Simulation summary

Experiment gives unstrained LiNbO3 (R3c) an optical gap of 3.79 eV. monoclinic lithium metaniobate (LiNbO3) in C2/m (+1.6% uniaxial strain along [010]) was studied in LDA, where its calculated band gap equals 3.34 eV.
Y3TlZnP4 in P-43m (at 1 GPa) was studied in HSE06@PBE, where its calculated band gap equals 1.38 eV.